Task: estimate the HSE06 ΔSCF on r2SCAN geometries result for an O atom (neighbours Zn at 1.94 Å (which has 3 O), Zn at 1.95 Å (4 O), In at 2.10 Å (6 O), Zn at 2.16 Å (4 O); 2.48 Å from the defect) at interstitial H (charge -1; as H on metal; nearest metals Zn at 1.7 Å, Zn at 1.8 Å, Zn at 2.5 Å, Zn at 2.6 Å and Zn at 3.0 Å) in indium zinc oxide (amorphous, 1 In per 3 Zn) (remark: not checked against measurements; a learned potential made the glass; usually not the lowest form at this charge; includes a lasting rearrangement of the glass; without the cell's charged background, about 0.2 eV higher per unit of positive charge).
Answer: core-level O 1s binding-energy shift (relative to its element's mean in the defect-free film) -0.49 eV

Q: What does PBE0-D3(BJ)//ωB97X-D3(BJ) give for gaseous Si2H5 (name: disilanyl radical)?
A: The adiabatic ionization energy is 7.73 eV.

Task: estimate the RPBE result for Al_2/TiN(100) (clean surface) (lowest form found, unreacted with the surface) (remark: the same calculation in r2SCAN+rVV10 missed its lab check).
Answer: binding energy per atom against isolated adatoms (positive if bound) 0.39 eV, energy to detach one atom as an isolated adatom 0.79 eV, energy per atom relative to the bulk metal 0.67 eV and binding energy per atom against free atoms (positive if bound) 2.49 eV

Task: estimate the harmonic transition-state theory on r2SCAN+rVV10//rev-vdW-DF2 result for the reaction Ru(tmm)(CO)* → Ru(tmm)* + CO* on Ru(0001) (tmm: trimethylenemethane) (remark: the same calculation in rev-vdW-DF2 missed its lab check on barriers).
Answer: log10 of the forward rate constant in s⁻¹ (200 °C) 6.9, log10 of the forward rate constant in s⁻¹ (300 °C) 8.0, log10 of the forward rate constant in s⁻¹ (400 °C) 8.7 and log10 of the backward rate constant in s⁻¹ (300 °C, per site at unit coverages) 9.3